crystal  symmetry  case  method  remark  γ_surf [J m-2]
ordered TaAs0.5P0.5  P-6m2  (11-20) facet, t_film = 10.0 Å  DFT-PBE  doubtful: it includes the strain energy of another functional's geometry  2.30